HSE12s run on PtIn5 [I4/mcm], neutral In vacancy (9-fold site), 24-atom cell (remark: doubtful) finished: near-Fermi-level density of states (DOS, window half-width ≈ 0.4 eV) = 0.300 states/eV per atom
SOGGA run on ZrCuGa [Imm2], neutral Va_Ga, calculated in a cell of 24 atoms finished: near-Fermi-level density of states (DOS, window half-width ≈ 0.4 eV) = 0.736 states/eV per atom
HISS run on GdAuCu₄ [F4̄3m] finished: near-Fermi-level density of states (DOS, window half-width ≈ 0.4 eV) = 0.342 states/eV per atom, spin polarization near E_F = -15.31 %, largest atomic spin magnetic moment = 7.108 μB
SOGGA run on HfNi₄Al₃ [R3̄m], Ge_Al (8-fold site), sublattice concentration 1/12 finished: near-Fermi-level density of states (DOS, window half-width ≈ 0.4 eV) = 0.548 states/eV per atom
PBEsol run on TaB2 [P-3m1], Mg substituting for Ta, 1 in 18 finished: near-Fermi-level density of states (DOS, window half-width ≈ 0.4 eV) = 0.296 states/eV per atom
r2SCAN run on MgCu₃Ga₂ [P6₃/mmc] finished: near-Fermi-level density of states (DOS, window half-width ≈ 0.4 eV) = 0.272 states/eV per atom
r2SCAN+rVV10 run on Sn₂S₃Te [Pm], Ge_Sn (site 2 of 4), sublattice concentration 1/8 finished: near-Fermi-level density of states (DOS, window half-width ≈ 0.4 eV) = 0.170 states/eV per atom
vdW-DF run on KTlInTiCl₆ [R3] finished: near-Fermi-level density of states (DOS, window half-width ≈ 0.4 eV) = 0.415 states/eV per atom, spin polarization near E_F = 99.66 %, largest atomic spin magnetic moment = 0.939 μB, mixing enthalpy with respect to R3̄ Tl₂InTiCl₆ and R3̄ K₂InTiCl₆ = 1.014 meV atom⁻¹
HISS run on β-Ti₃Au, Hf_Ti, sublattice concentration 1/24 finished: near-Fermi-level density of states (DOS, window half-width ≈ 0.4 eV) = 0.612 states/eV per atom
PBEsol run on MnCo₂Ge [Fm3̄m], Fe_Ge, sublattice concentration 1/8 finished: near-Fermi-level density of states (DOS, window half-width ≈ 0.4 eV) = 0.434 states/eV per atom, spin polarization near E_F = 52.65 %, total spin moment per cell = 44 μB, largest atomic spin magnetic moment = 3.000 μB
r2SCAN run on La₂PdGe₂ [C2/m] finished: near-Fermi-level density of states (DOS, window half-width ≈ 0.4 eV) = 0.537 states/eV per atom
HSE06 run on Y₅Ir₂Sb [I4/mcm], La_Y (3-fold site), dopant: La, 10% finished: near-Fermi-level density of states (DOS, window half-width ≈ 0.4 eV) = 0.673 states/eV per atom
PBEsol run on LaNiFeAl₂ [P4/nmm] finished: near-Fermi-level density of states (DOS, window half-width ≈ 0.4 eV) = 0.929 states/eV per atom, spin polarization near E_F = -26.15 %, largest atomic spin magnetic moment = 0.802 μB
HSE06 run on Zr₂TaSnSe₈, neutral Ta_Zr (site 1 of 2) in a sheet, calculated in a cell of 36 atoms finished: near-Fermi-level density of states (DOS, window half-width ≈ 0.4 eV) = 0.154 states/eV per atom
HSE06 run on Y₆PtTe₃S₂ [C2/m] finished: near-Fermi-level density of states (DOS, window half-width ≈ 0.4 eV) = 0.331 states/eV per atom
PBEsol run on Ta₂CrC₃ [P3̄m1] finished: near-Fermi-level density of states (DOS, window half-width ≈ 0.4 eV) = 0.479 states/eV per atom, spin polarization near E_F = 25.97 %, largest atomic spin magnetic moment = 1.580 μB
PBEsol run on Zr₂PtNi₂ [P4/mbm], Au_Pt, sublattice concentration 1/6 finished: near-Fermi-level density of states (DOS, window half-width ≈ 0.4 eV) = 0.681 states/eV per atom
LDA run on InSb₂Se₄ [C2/m] finished: near-Fermi-level density of states (DOS, window half-width ≈ 0.4 eV) = 0.376 states/eV per atom
HSE06 run on Hf₂ZrRu₃Ge₂Si [Amm2] finished: near-Fermi-level density of states (DOS, window half-width ≈ 0.4 eV) = 0.313 states/eV per atom
HSE06 run on Pd₂AgSn [P4/mmm], neutral Pd_Sn, calculated in a cell of 32 atoms finished: near-Fermi-level density of states (DOS, window half-width ≈ 0.4 eV) = 0.304 states/eV per atom
SOGGA run on CaMg11Pd [C2/m], Cd substituting for Mg (next to 10 Mg), 4.55% Cd finished: near-Fermi-level density of states (DOS, window half-width ≈ 0.4 eV) = 0.475 states/eV per atom
r2SCAN+D4 run on Ca2CuO3 [Immm], As substituting for O (next to 1 Cu), 1 in 15 finished: near-Fermi-level density of states (DOS, window half-width ≈ 0.4 eV) = 0.228 states/eV per atom
PBEsol run on Ga₃Al₂P₃Sb₂ [R3m], Ge_Al (next to 4 P), dopant: Ge, 25% finished: near-Fermi-level density of states (DOS, window half-width ≈ 0.4 eV) = 0.109 states/eV per atom
BEEF-vdW run on Bi₄As₃ [R3̄m], Sb_Bi (3-fold site), sublattice concentration 1/16 (remark: doubtful: the cells may differ in a second way, such as a distortion that only some of them made, so their differences needn't come from the stated change) finished: near-Fermi-level density of states (DOS, window half-width ≈ 0.4 eV) = 0.430 states/eV per atom
PBEsol run on YZn₂Al₂ [I4/mmm] finished: near-Fermi-level density of states (DOS, window half-width ≈ 0.4 eV) = 0.278 states/eV per atom
vdW-DF-cx run on La₂Pd₃AuSb₄ [C222], Pb_Sb (site 2 of 3), sublattice concentration 1/12 finished: near-Fermi-level density of states (DOS, window half-width ≈ 0.4 eV) = 0.389 states/eV per atom
PBEsol run on Hf₁₂In₃Ga [P4/mmm], Nb_Hf (site 1 of 5), sublattice concentration 1/24 finished: near-Fermi-level density of states (DOS, window half-width ≈ 0.4 eV) = 0.815 states/eV per atom
HSE06 run on Ta5WAl2C4 [P-3m1], neutral W vacancy, 48-atom cell finished: near-Fermi-level density of states (DOS, window half-width ≈ 0.4 eV) = 0.198 states/eV per atom
SOGGA run on AgNiTe₂ [R3̄m], Co_Ag, sublattice concentration 1/7 finished: near-Fermi-level density of states (DOS, window half-width ≈ 0.4 eV) = 0.539 states/eV per atom
r2SCAN+SOC run on Y₂Cu₂P₃ [P1̄], neutral Va_P (4-fold site), calculated in a cell of 28 atoms finished: near-Fermi-level density of states (DOS, window half-width ≈ 0.4 eV) = 0.183 states/eV per atom
MS2 run on damiaoite (PtIn₂), Ta_In, dopant: Ta, 12.5% (remark: doubtful: the k-mesh, or the interpolation on it, may be too coarse) finished: near-Fermi-level density of states (DOS, window half-width ≈ 0.4 eV) = 0.388 states/eV per atom
r2SCAN run on CaPtAl [P4/nmm], Na_Ca, sublattice concentration 1/8 finished: near-Fermi-level density of states (DOS, window half-width ≈ 0.4 eV) = 0.448 states/eV per atom